First-principles data

We ran r²SCAN on a (110) slab of orthorhombic Ag₃Cu₇ [Pmmm] (film 4.0 angstroms in thickness) (remark: doubtful) and found that its N(E) within ~0.2 eV of EF is 0.264 states/eV per atom.
When trigonal YGaN₂ [P3₁21] is calculated with r²SCAN (remark: doubtful), the reciprocal of the direction-averaged inverse hole effective mass is 1.799 m₀.
When neutral V_{Zn} (next to 4 Cu, 2 Rh and 6 Zn) in monoclinic RhCu₂Zn₅ [C2/m] (32-site supercell, all Δμ = 0 relative to the elemental phases) is calculated with BEEF-vdW (remark: doubtful: it includes the strain energy of another functional's geometry), the energy of formation is 0.72 eV.
When orthorhombic Ir₄Co₂Ru₃ [Immm] is calculated with GGA-PBEsol, the density is 16.91 g cm⁻³, the mean distance to the closest neighbouring atom is 2.612 Å, the cell length a is 3.727 Å, the lattice parameter b is 7.885 Å, the cell parameter along the c axis is 7.951 Å and the avg. distance from Co to its 12 NNs is 2.633 Å.
We ran GGA-PBEsol on tetragonal La₂MnCo₃As₄ [P4̄m2] (remark: not the ground state) and found that its N(E) within ~0.4 eV of EF is 0.689 states/eV per atom, its spin polarisation in the vicinity of the Fermi level is 0.40 % and its maximum local spin moment is 2.923 Bohr magnetons.
We ran TPSS on Sn_{Si} in a sheet of SiTe₂ (1/8 substitution) and found that its valence band maximum below the vacuum level is 5.24 eV.
When Rh_{Co} (8-fold site) in orthorhombic Co₃Ga₂Ge₂ [Immm] (doped with 6.67% rhodium) is calculated with N12, the N(E) within ~0.4 eV of EF is 0.579 states/eV per atom.
We ran GGA-PBEsol on Cd_{Tl} (9-fold site) in orthorhombic Tl₃FeCl₅ [Fmmm] (1/12 substitution) and found that its calculated largest gap near EF is 1.156 eV and its calculated HOMO-LUMO gap is 0.000 eV.
When Nb_{Ta} in a sheet of TaSe₂ (1/12 substitution) is calculated with GGA-PBEsol (remark: doubtful: a reported test of magnetic order or of stability may not show what is said of it), the energy of substitution is -0.17 eV.
We ran GGA-PBEsol on In_{Sn} (site 1 of 3) in monoclinic Pb₄Sn₃S₅Se₂ [Cm] (1/9 substitution) and found that its cell length a is 7.203 Å, its lattice parameter b is 4.170 Å, its cell parameter along the c axis is 23.84 Å, its average nearest-neighbor distance at the 6-coordinate dopant site is 2.853 Å and its change in average atomic volume is -0.408 %.
We ran r²SCAN on Ca4Zr3TaN8 [R-3m] and found that its N(E) within ~0.4 eV of EF is 0.131 states/eV per atom.
When a (112̄0) slab of rhombohedral Mg₂SeTe [R3m] (film 10.9 angstroms in thickness) is calculated with HSE12 (remark: doubtful: it includes the strain energy of another functional's geometry), the surface formation energy is 0.37 J/m2.
We ran GGA-PBEsol on Cu_{Ni} in rhombohedral Ca₄Ni [R3̄m] (1/7 substitution) and found that its energy of substitution is 0.10 eV.
We ran GGA-PBEsol on a (0001) slab of rhombohedral TiCo₃ [R3̄m] (film 6.1 angstroms in thickness) and found that its surface formation energy is 2.58 J/m2.
When the (010) surface of SrIrCuO5 [C2/c] (9.4 Å film) is calculated with r²SCAN, the N(E) within ~0.2 eV of EF is 0.385 states/eV per atom, the spin polarisation in the vicinity of the Fermi level is 60.23 % and the maximum local spin moment is 0.655 Bohr magnetons.
When Pt_{Rh} in tetragonal Ca₂RhNiGe₂ [P4̄m2] (1/4 substitution) is calculated with r2SCAN+rVV10, the N(E) within ~0.4 eV of EF is 0.736 states/eV per atom.